DFT results

## Si3N4 (silicon nitride) (P31c), α-Si3N4-type, uniaxial-stress tension in the [10-10] direction, remaining stresses relaxed
r2SCAN results
length of the most stretched Si–N bond at 0% tensile strain: 1.729 Å
length of the most stretched Si–N bond at 1% tensile strain: 1.738 Å
length of the most stretched Si–N bond at 2.5% tensile strain: 1.751 Å
length of the most stretched Si–N bond at 5% tensile strain: 1.776 Å
length of the most stretched Si–N bond at 7.5% tensile strain: 1.806 Å
length of the most stretched Si–N bond at 10% tensile strain: 1.843 Å